r2SCAN + one-dimensional multiphonon theory with HSE06 coupling predicts that Ni incorporated on the Al sublattice (NiAl) in AlN (net spin 2 μB at charge -1 and 1 μB at charge -2) (remark: from an extrapolated curve; other routes probably dominate; such values missed their lab check badly, and real capture can be far faster) has a direct nonradiative multiphonon electron capture cross section at room temperature, initial charge state -1 of 5.1e-19 cm².
optB88-vdW//rev-vdW-DF2 gives the reaction [RuCl2(CO)3]2(g) + 5 SiH4(g) → Ru2Si3(s) + 2 SiCl2(g) + 6 CO(g) + 10 H2(g) (remark: this method missed its lab check, putting depositions too far uphill) an electronic energy change of the reaction, ΔE of 2.92 eV, a Gibbs reaction energy at 200 °C, all gases at 1 bar each of -5.34 eV, a Gibbs reaction energy at 300 °C, all gases at 1 bar each of -6.89 eV and a Gibbs reaction energy at 400 °C, all gases at 1 bar each of -8.44 eV.
ωB97M-V/SMD//B3LYP-D4 predicts that Ge–O bond cleavage in Ge(OH)3-OGeH3 (a cluster model of GeO2) by HCl in aqueous solution (3 further explicit waters, etchant at 1 mol/L, its parts already together, associative path) (remark: this method missed its lab check) has a Gibbs free energy barrier at 25 °C (largest rise from the reactants or any preceding minimum) of 25.6 kJ mol⁻¹ and a log10 of the pseudo-first-order Eyring rate constant per bond in s⁻¹ at 25 °C and 1 mol/L preassociated etchant of 8.3.
DFT-PBEsol predicts that LaNiZn (P-62m, no. 189) (r2SCAN structure) has a ρ₀λ product along a (constant mean free path approximation) of 19.0 ×10⁻¹⁶ Ω m², a ρ₀λ product along c (constant mean free path approximation) of 10.4 ×10⁻¹⁶ Ω m² and a ρ0λ from the directionally averaged conductivity in the constant-mean-free-path approximation of 14.9 ×10⁻¹⁶ Ω m².
r2SCAN+rVV10 predicts that ZnO (wurtzite), Mg content 50% of cation sites (stress-free, one quasi-random Zn24Mg24O48 cell) has a mean Born effective charge of Zn, ⊥ c of 1.98 e, an average Born effective charge of Zn along the c axis of 2.02 e, a mean Born effective charge of Mg, ⊥ c of 1.87 e, an average Born effective charge of Mg along the c axis of 1.95 e, a mean Born effective charge of O, ⊥ c of -1.92 e and an average Born effective charge of O along the c axis of -1.99 e.
RPBE//rev-vdW-DF2 gives the RuO(C2H4)F3 adsorbate on Ru(0001) (remark: the same calculation in rev-vdW-DF2 missed its lab check) a formation energy w.r.t. Ru(s) + CH4(g) + HF(g) + H2O(g) + H2(g) of 3.61 eV.
rev-vdW-DF2 predicts that one Ti atom filling a monovacancy 2.2 Å beneath the Ta(110) surface (remark: this method missed its lab check on pure metals) has a substitutional energy of Ti at the Ta site (μ_Ti and μ_Ta from the pure solids) of 0.10 eV and a segregation energy E_seg with respect to the same type of site at a depth of 4.6 Å (negative if this site is favoured) of -0.05 eV.
RPBE gives a regular Al-O bond near the interface of amorphous Al2O3 on amorphous In3GaZn2O8 (2.8 Å into the amorphous Al2O3 from interface 2, total charge 0, reaction: Al-O + H2 → Al-H + H-O) (remark: one path at one site in one model; the products have a lower arrangement; not checked against measurements) a reverse barrier of 0.03 eV and a reaction energy (negative = exothermic) of 0.70 eV.